Computed values

## the reaction CHNH* → HCN* + H* on W(110)
rev-vdW-DF2 results
remark: not checked against measurements
reaction energy relative to isolated adsorbed species, without coadsorbate interactions: -0.79 eV

## the reaction CH2NH2* → CHNH2* + H* on Mo(321)
rev-vdW-DF2 results
remark: not checked against measurements
reaction energy relative to isolated adsorbed species, without coadsorbate interactions: -0.14 eV

## bond scission of adsorbed CH3NC(CH3)NCH2 that gives CH3NC(CH3)NCH* and H* on cobalt (0001)
optB88-vdW//rev-vdW-DF2 results
remark: not checked against measurements
reaction energy relative to isolated adsorbed species, without coadsorbate interactions: -0.15 eV

## otherwise bare Ge(001)-2×1 with a single-atomic-layer Si termination, reaction H* + H* → H2(g) (recombinative desorption) at the two atoms of one dimer (Si-H and Si-H), 2.56 nm² supercell
RPBE//r²SCAN+rVV10 results
remark: not checked against measurements
ΔE to the non-interacting products (reaction energy): 1.64 eV
reaction energy to the adsorbed products, before desorption: 1.65 eV
E_des of the gaseous product: -0.01 eV

## surface step SiI* + H* → HI* + Si* over Si-terminated NiSi2(111)
RPBE//rev-vdW-DF2 results
remark: not checked against measurements
reaction energy relative to isolated adsorbed species, without coadsorbate interactions: 0.85 eV

## hydroxylated m-ZrO2(-111) with 4.5 bridging OH/nm², reaction RuCpEt(CO)2 → Ru(C5H5)Et(CO)* + CO (RuCpEt(CO)2 = dicarbonyl(cyclopentadienyl)(ethyl)ruthenium), surface cell area 1.33 nm²
HSE06-D3(BJ)//r²SCAN+rVV10 results
remark: not checked against measurements
reaction energy to the adsorbed products, relative to the separated reactants: -0.31 eV
ΔE_r for non-interacting reactants going to non-interacting products: 0.19 eV
product desorption energy: 0.50 eV

## reaction Ir(CO)3* → Ir(CO)2* + CO* on Si-terminated IrSi(011) (axes b < a < c)
r²SCAN+rVV10//rev-vdW-DF2 results
remark: this method puts whole depositions too far uphill
reaction energy relative to isolated adsorbed species, without coadsorbate interactions: -0.32 eV

## amorphous Al2O3 with 7.2 OH per nm², reaction [C6H4N3]* + MoCl5 → Cl* + [C6H4N3]MoCl4 at a full inhibitor layer of benzotriazole (bound by benzotriazole + OH* → C6H4N3* + H2O; 3.6 per nm²), 1.11 nm² cell
rev-vdW-DF2//r²SCAN+rVV10 results
remark: not checked against measurements; one patch of a glass that a learned potential made; the slab has a lower form
ΔE_r for non-interacting reactants going to non-interacting products: 0.62 eV

## decomposition of adsorbed CH2C to adsorbed CH2 and adsorbed atomic carbon on Si-terminated NbSi2(10-12)
rev-vdW-DF2 results
remark: not checked against measurements
reaction energy relative to isolated adsorbed species, without coadsorbate interactions: 0.40 eV

## surface reaction MoOCl3(a) → MoCl3(a) + O(a) on the Si termination of hexagonal MoSi2(10-11)
RPBE//rev-vdW-DF2 results
remark: this method puts whole depositions too far uphill; the surface itself rearranges
reaction energy relative to isolated adsorbed species, without coadsorbate interactions: -0.21 eV

## clean Si(001)-2x1, reaction GeH3CH3(g) → GeH2CH3* + H* (dissociative adsorption) at neighbouring atoms of two dimers in one row (bare Si and bare Si), 2.36 nm² supercell
RPBE//r²SCAN+rVV10 results
remark: not checked against measurements; other bonds change too; the product isn't quite the equation's
reaction energy ΔE, separated reactants → product: -1.24 eV

## elementary step AlH3I* → AlH2I* + H* at the Al/Sc-terminated (111) surface of Al3Sc
optB88-vdW//rev-vdW-DF2 results
remark: this method puts whole depositions too far uphill; a pose with a barely broken bond is lower
reaction energy relative to isolated adsorbed species, without coadsorbate interactions: -0.78 eV